First-principles data

With r2SCAN+D4, we obtain for a neutral Ga-on-As antisite (site 4 of 6) in In2Ga5As6Sb (space group R3m) (42-atom cell, from the pure elements) (remark: doubtful: it includes the strain energy of another functional's geometry) a defect formation energy of 2.1 eV.
Calculations on a neutral missing manganese atom (V_Mn) in Al2Au4Mn (space group I4/mmm) (28-atom cell, chemical potentials of the pure elements) with HSE06 (remark: doubtful: it includes the strain energy of another functional's geometry) yield a defect formation energy of 1.0 eV.
With HSE06, we obtain for a neutral Rh vacancy (site 1 of 3) in Sr2Rh4InAs3 (space group P-4m2) (30-atom cell, from the pure elements) (remark: doubtful: it includes the strain energy of another functional's geometry) a defect formation energy of 1.4 eV.
Calculations on a neutral V-on-Pd antisite in Ti3VPdSi3 (space group Pm) (32-atom cell, from the pure elements) with PET-MAD-S 1.6 (machine-learned potential) yield a defect formation energy of 0.4 eV.
Calculations on a neutral missing copper atom (V_Cu) in Bi3CuO6 (space group P2/m) (40-atom cell, chemical potentials of the pure elements) with MS0 (remark: doubtful: it includes the strain energy of another functional's geometry) yield a defect formation energy of 3.1 eV.
Calculations on a neutral native oxygen interstitial (O_i) in RuGdSr2O6 (space group P21/c) (40-atom cell, chemical potentials of the pure elements) with PBEsol (remark: not the ground state) yield a defect formation energy of 1.0 eV.
Calculations on a neutral missing yttrium atom (V_Y) in Zn3Rh2Y (space group P6/mmm) (36-atom cell, chemical potentials of the pure elements) with PBEsol yield a defect formation energy of 4.2 eV.
With r2SCAN+D3(BJ), we obtain for a neutral hydrogen interstitial defect (H_i) in MoWTi2S8 (space group Imm2) (24-atom cell, chemical potentials of the pure elements) a defect formation energy of 0.0 eV.